Calculated properties

Calculations on triclinic YBiSc2B4O12 (P1) with DFT (r2SCAN) yield a formation energy of -2.95 eV/atom.